DFT results

Formula & Space group & Case & Method & Remark & Result \\
\hline
tetragonal BaAl₄ & #139 & at 6 GPa & PET-OMat-S (machine-learned potential) & - & mean atomic volume 21.5 Å^3/atom \\
cubic Cs₃Sb & - & +2.4% uniaxial strain along [110] & PBEsol & - & lowest zone-center optical phonon frequency (negative if imaginary) 36.08 cm^-1 \\
TiS & P63/mmc & -0.5% uniaxial strain along [0001] & PBEsol & - & mean density of states in a window of roughly ±0.2 eV centred on E_F 0.625 states/eV per atom; mean Fermi speed 2.731 10⁵ m/s \\
monoclinic ordered Ga₀.₅Al₀.₅N & #8 & +2.4% biaxial strain in the (001) plane & SevenNet-l3i5 (machine-learned potential) & - & strain energy per atom 13.15 meV per atom; ⟨σ_∥⟩ (tension positive) 7.671 GPa \\
orthorhombic ordered Mg₀.₅Zn₀.₅O & #31 & - & PBE & - & lowest zone-center optical phonon frequency (negative if imaginary) 111.9 cm^-1; one-third of the trace of the high-frequency dielectric tensor 3.729 \\
cubic K₂AgCoF₆ & #225 & -0.5% biaxial strain in the (001) plane & PBE & - & volumetric mass density 3.821 g/cm3 \\
KLaZr2O6 & I-42m & -1.2% biaxial strain in the (001) plane & LAK & - & calculated bandgap energy 4.46 eV \\
hexagonal CsBa₂PCl₂ & #187 & - & PBEsol+D3(BJ) & doubtful & m_h* (harmonic average over directions) 3.551 mₑ \\